DFT results

## Ag4AuCuSn2 (Amm2), lattice parameters set to Ni4AuCuSn2 values
PBEsol results
calculated band gap: 0.0 eV

## Sr2MgWS6 (I4/m)
PBE results
remark: doubtful: so small a gap may close between the k-points
calculated band gap: 0.1 eV